Calculated properties

formula; case; functional; remark; net spin moment (charge state 0) [μB]
As dangling bond backed by one each of As, Ga and In, with a SH group added, near the interface of Al2O3 on As-terminated In0.5Ga0.5As(001); bottom As-terminated (001) In0.5Ga0.5As/Al2O3 interface #2, site 1.3 Å into In0.5Ga0.5As; hybrid DFT (HSE06); "one site in one model; the passivant also bonds to other atoms"; 0.00